First-principles data

Within r2SCAN+rVV10, Cs5BiO4 [C2/m] is found to have a density of 5.26 g/cm³, an energy above competing phases of 63 meV/atom and a cohesive energy of 3.14 eV/atom.

Within r2SCAN+rVV10, In4W6N9 [P-62m] is found to have a density of 10.15 g/cm³, an energy above competing phases of 96 meV/atom, a cohesive energy of 5.87 eV/atom and a states at Fermi level of 0.15 per eV per atom.

Within r²SCAN, WRe3C2 [P-6m2] is found to have a density of 18.12 g/cm³, an energy above competing phases of 14 meV/atom, a cohesive energy of 7.72 eV/atom and a states at Fermi level of 0.23 per eV per atom.

NdPmF6 [P321] was studied in r²SCAN, where its density equals 6.61 g/cm³ and its energy above competing phases equals 2 meV/atom.

Within r2SCAN+rVV10, Pd6Ge2S [P-62m] is found to have a density of 10.22 g/cm³, an energy above competing phases of 88 meV/atom, a cohesive energy of 4.61 eV/atom and a states at Fermi level of 0.31 per eV per atom.

Within r²SCAN, Ba2PF [R-3m] is found to have a density of 4.65 g/cm³, an energy above competing phases of 100 meV/atom and a cohesive energy of 4.33 eV/atom.

GdZr6MoO16 [I422] was studied in r²SCAN, where its density equals 6.46 g/cm³, its energy above competing phases equals 68 meV/atom and its cohesive energy equals 7.16 eV/atom.

Within r2SCAN+D4, Li4Pt(C6H4O2N)(C6H4O3N)3·4H2O [P1] is found to have a density of 2.02 g/cm³.

Within r²SCAN, TiGeF6 [P1] is found to have a density of 3.15 g/cm³, an energy above competing phases of -8 meV/atom and a cohesive energy of 4.82 eV/atom.

Within r²SCAN, Hf3Zr3Ni2 [Amm2] is found to have a density of 9.83 g/cm³, an energy above competing phases of 36 meV/atom, a cohesive energy of 5.91 eV/atom and a states at Fermi level of 1.12 per eV per atom.

KBa3Sn2TaO10 [I4mm] was studied in r²SCAN, where its density equals 6.81 g/cm³, its energy above competing phases equals 7 meV/atom and its cohesive energy equals 5.61 eV/atom.

Within r²SCAN, HfBeC [P63/mmc] is found to have a density of 11.04 g/cm³, a cohesive energy of 6.52 eV/atom and a states at Fermi level of 0.105 per eV per atom.

YIrTe4 [Pnma] was studied in r2SCAN+rVV10, where its density equals 7.59 g/cm³, its energy above competing phases equals 118 meV/atom and its cohesive energy equals 4.39 eV/atom.

Within r²SCAN, MoGeSi [P4/nmm] is found to have a density of 7.26 g/cm³, a cohesive energy of 5.04 eV/atom and a states at Fermi level of 0.117 per eV per atom.

Within r2SCAN+D3, Sr2C [P42/mnm] is found to have a density of 3.48 g/cm³ and a states at Fermi level of 0.486 per eV per atom.

FeSn4 [P4/mmm] was studied in r²SCAN, where its density equals 7.29 g/cm³, its energy above competing phases equals 136 meV/atom, its cohesive energy equals 3.41 eV/atom and its states at Fermi level equals 0.35 per eV per atom.

Within r²SCAN, LiSr2Zn2GaN4 [P21/m] is found to have a density of 5.51 g/cm³, an energy above competing phases of 24 meV/atom and a cohesive energy of 3.60 eV/atom.

Mn5RhIr4Pd [I4mm] was studied in r²SCAN, where its density equals 13.78 g/cm³, its energy above competing phases equals 30 meV/atom, its cohesive energy equals 5.34 eV/atom and its states at Fermi level equals 0.55 per eV per atom.

GdPS4 (gadolinium thiophosphate) [I41/acd] was studied in r²SCAN, where its density equals 3.75 g/cm³, its energy above competing phases equals -108 meV/atom and its cohesive energy equals 4.42 eV/atom.

AlB2-type uranium diboride was studied in GGA-PBEsol, where its density equals 13.40 g/cm³, its energy above competing phases equals -177 meV/atom and its states at Fermi level equals 0.76 per eV per atom. Measurements on it find a density of 12.7 g/cm³ (298 K).

Ta4Ni2Rh3Ir7 [P-4m2] was studied in r²SCAN, where its density equals 18.10 g/cm³, its energy above competing phases equals 10 meV/atom, its cohesive energy equals 7.36 eV/atom and its states at Fermi level equals 0.45 per eV per atom.

InHf4S8 [F-43m] was studied in r²SCAN, where its density equals 6.14 g/cm³, its energy above competing phases equals 106 meV/atom, its cohesive energy equals 5.52 eV/atom and its states at Fermi level equals 0.54 per eV per atom.

SrAg6As2 [P4/mmm] was studied in r²SCAN, where its density equals 8.15 g/cm³, its energy above competing phases equals 33 meV/atom, its cohesive energy equals 3.03 eV/atom and its states at Fermi level equals 0.30 per eV per atom.

Ti11Ta7Sn9C12 [P31m] was studied in r²SCAN, where its density equals 8.82 g/cm³, its energy above competing phases equals 19 meV/atom, its cohesive energy equals 6.55 eV/atom and its states at Fermi level equals 0.41 per eV per atom.

ilmenite NaSbO3 [R-3] was studied in r²SCAN, where its density equals 4.94 g/cm³, its energy above competing phases equals -86 meV/atom and its cohesive energy equals 4.22 eV/atom. In experiments on NaSbO3 (R-3), the density is 4.95 g/cm³ (brizziite, calculated from X-ray cell).

SmMnSb2 [P4/nmm] was studied in r²SCAN, where its density equals 7.44 g/cm³, its energy above competing phases equals 43 meV/atom and its states at Fermi level equals 0.25 per eV per atom.

Within r²SCAN, Th2Ir2O7 [Fd-3m] is found to have a density of 11.06 g/cm³ and a cohesive energy of 6.57 eV/atom.

La2OTe2 [Pnma] was studied in r²SCAN, where its density equals 6.05 g/cm³, its energy above competing phases equals 65 meV/atom and its cohesive energy equals 5.58 eV/atom.

Within r²SCAN, MoGe2 [Fddd] is found to have a density of 8.88 g/cm³, a cohesive energy of 4.54 eV/atom and a states at Fermi level of 0.169 per eV per atom. In experiments on MoGe2 (β, MoSi2 type, I4/mmm), the density is 8.91 g/cm³ (calculated from X-ray cell).

Mn2PtB2 [Cmmm] (non-spin-polarized) was studied in r²SCAN, where its density equals 11.52 g/cm³, its cohesive energy equals 5.03 eV/atom and its states at Fermi level equals 1.143 per eV per atom.

Ba2TcO5 [Pnma] was studied in r²SCAN, where its density equals 6.22 g/cm³, its energy above competing phases equals -13 meV/atom and its cohesive energy equals 5.53 eV/atom.

Cs2PaO3 [Cmcm] was studied in r2SCAN+rVV10, where its density equals 6.23 g/cm³, its energy above competing phases equals 151 meV/atom and its cohesive energy equals 5.47 eV/atom.